DFT results

Compound; Space group; System; Theory; Remark; Result
Ag2LaAs2; P-3m1; -; HSE06 hybrid DFT; without LO-TO splitting; highest-frequency Γ mode without LO–TO splitting 170 cm⁻¹
hafnium tin lead arsenide Hf4SnPbAs6; I-42m; -; DFT (PBEsol); -; softest optical mode frequency at q = 0 (negative if unstable) 51.07 cm⁻¹
strontium silver oxide SrAgO2; Cmmm; -; DFT (PBEsol); -; B0 95 GPa
Mo3Ag intermetallic; Cmmm; -; DFT (PBEsol); -; atomic volume 15.6 A^3/atom
Lu2Si2O7; C2/m; -; DFT (PBEsol); without LO-TO splitting; highest-frequency Γ mode without LO–TO splitting 1080 cm⁻¹
ordered ZnS0.5Te0.5; P3m1; -; HSE06 hybrid DFT; -; "unit-cell parameter a 4.098 Å; c-axis length 13.39 Å; theoretical density 4.952 g cm⁻³; average nearest-neighbour interatomic distance 2.449 Å; shortest Te–neighbor distance in the first coordination shell 2.583 Å; largest Te–ligand distance in the first coordination shell 2.656 Å"
ordered Ga0.5Al0.5BP2; Amm2; ε_biax = -2% in the (001) plane; r2SCAN meta-GGA; -; "strain energy per atom 9.266 meV per atom; mean in-plane stress σ∥ (positive = tensile) -4.862 GPa"
yttrium palladium germanide YPdGe2; R-3m; -; MACE-MPA-0 (machine-learned potential); -; softest optical mode frequency at q = 0 (negative if unstable) 111.6 cm⁻¹
PdSbAs; Pmn2_1; ε_biax = -0.8% in the (001) plane; DFT-LDA; -; atomic volume 20.3 A^3/atom
Ti3C2Ge MAX phase; -; ε_biax = +0.8% in the (0001) plane; r2SCAN meta-GGA; -; strain along the (0001) plane normal -0.432 %
zirconium indium tin nitride Zr4InSnN2; P-6m2; -; HSE06 hybrid DFT; -; "elastic tensor component C33 245.7 GPa; elastic tensor component C44 94.00 GPa; Poisson's ratio (Voigt–Reuss–Hill average) 0.266; polycrystalline P-wave velocity 5.849 km s⁻¹; polycrystalline shear wave velocity 3.301 km s⁻¹; ΘD (elastic) 423.6 K"
ordered Cs0.5Rb0.5Cd0.5Zn0.5F3; F-43m; -; GAM; doubtful; directionally averaged hole effective mass (harmonic mean) 1.246 m_e
SrCaPt3Cu intermetallic; R3m; -; DFT (PBEsol); -; atomic volume 18.3 A^3/atom
NaCu3O2; P2; -; r2SCAN meta-GGA; -; "theoretical density 4.768 g cm⁻³; average nearest-neighbour interatomic distance 1.880 Å; unit-cell parameter a 4.250 Å; b lattice parameter 4.424 Å; c-axis length 9.181 Å; conventional unit cell angle β 97.54 deg"
cesium rubidium bismuth fluoride CsRb2BiF6; R3; +1% biaxial strain parallel to (0001), zero out-of-plane strain; r2SCAN meta-GGA; without LO-TO splitting; highest-frequency Γ mode without LO–TO splitting 422 cm⁻¹
MgHg4STe4; Imm2; -; HSE06 hybrid DFT; -; atomic volume 32.7 A^3/atom
ordered ZnSn0.5Ge0.5P2; I-4; -; DFT (PBEsol); -; atomic volume 21.0 A^3/atom
Na2TlSbSe4; I-42m; -; r2SCAN meta-GGA; -; calculated direct gap Eg,dir 1.957 eV
La6Sb3SeS2; C2/m; -; DFT (PBEsol); -; formation energy from the elements -1.65 eV/atom
WTiGeSi3; P4/mmm; -; vdW-DF-cx; -; N(E) within ~0.4 eV of EF 0.354 states/eV per atom
CuAl3; Pmmn; -; DFT (PBEsol); -; electron-phonon resistivity at 300 K 5.1 micro-ohm cm
OsPt2; P-3m1; -; DFT (PBEsol); without LO-TO splitting; highest-frequency Γ mode without LO–TO splitting 178 cm⁻¹
Zn2Y2Cu2As3P; Cm; -; HISS; -; "calculated direct gap Eg,dir 0.728 eV; directionally averaged hole effective mass (harmonic mean) 0.191 m_e"
calcium palladium ruthenium germanide CaPdRuGe2; I-4m2; -; optB86b-vdW; -; N(E) within ~0.2 eV of EF 0.360 states/eV per atom